[HSE06 hybrid DFT] monoclinic thallium monotelluride (C2/c, monoclinic), Cd-on-Tl substitution, 1 in 16 (remark: doubtful): density of states within about 0.4 eV of the Fermi energy = 0.127 states/eV per atom
[DFT (PBEsol)] CaFeSn3 (I4mm), (100) surface, 9.4 Å film: nearest-neighbor distance averaged over all atoms = 2.634 Å, extent of the slab's atomic coordinates along the surface normal = 7.645 Å, shortest interatomic distance = 2.448 Å
[r2SCAN+rVV10] orthorhombic BaNiO2 (Cmcm, orthorhombic), Si-on-Ni substitution, 1 in 8: theoretical largest energy gap near the Fermi level = 0.565 eV, theoretical highest occupied to lowest unoccupied eigenvalue gap = 0.565 eV
[r2SCAN meta-GGA] orthorhombic Co2Pt2NiAl5 (Amm2, orthorhombic): formation energy per atom = -0.74 eV per atom
[optPBE-vdW] tetragonal FeIr4ZnGa2 (P4/mmm, tetragonal), neutral Fe-on-Ir antisite defect, 32-atom cell, from the pure elements (remark: doubtful: it includes the strain energy of another functional's geometry): E_form = 0.28 eV
[PBE0] monoclinic Ag2HgGeTe2S2 (C2, monoclinic): theoretical energy gap = 1.66 eV
[r2SCAN meta-GGA] trigonal Pt2In3 (P-3m1, trigonal), Be-on-In substitution (11-fold site), 1 in 18 (remark: doubtful): substitution energy E_sub = 0.91 eV
[r2SCAN meta-GGA] Zr4CN3 (P-3m1): cell volume per atom = 12.3 Å³ per atom
[r2SCAN meta-GGA] monoclinic BaCaAl4O8 (Pm, monoclinic): formation energy per atom = -3.27 eV per atom
[SOGGA] TaNi6Ga (P-6m2), neutral Ni vacancy (site 1 of 2), 24-atom cell, from the pure elements (remark: doubtful: it includes the strain energy of another functional's geometry): E_form = 1.97 eV
[HSE06 hybrid DFT] hexagonal Y3PdAl3Si2 (P-62m, hexagonal), (10-10)-oriented surface, 17.8 Å film: theoretical energy gap = 0.00 eV
[SCAN+rVV10] hexagonal Al2C (P63/mmc, hexagonal), neutral Al-on-C antisite defect, 54-atom cell: density of states within about 0.4 eV of the Fermi energy = 0.154 states/eV per atom
[rev-vdW-DF2] tetragonal TaNb2 (I4/mmm, tetragonal), (001)-oriented surface, 14.8 Å film (remark: doubtful: it includes the strain energy of another functional's geometry): γ_surf = 2.58 J m⁻²
[GFN1-xTB (tight binding)] rhombohedral Nb4MoS10 (R3m, rhombohedral), neutral Nb vacancy (site 3 of 4), 45-atom cell: density of states within about 0.4 eV of the Fermi energy = 0.663 states/eV per atom
[r2SCAN meta-GGA] Nb5W4 (I4/mmm), (100) surface, 9.7 Å film (remark: doubtful): density of states within about 0.2 eV of the Fermi energy = 0.905 states/eV per atom
[vdW-DF-cx] trigonal SrLaIr (P3m1, trigonal), neutral La-on-Ir antisite defect, 27-atom cell, from the pure elements (remark: doubtful: it includes the strain energy of another functional's geometry): E_form = 1.21 eV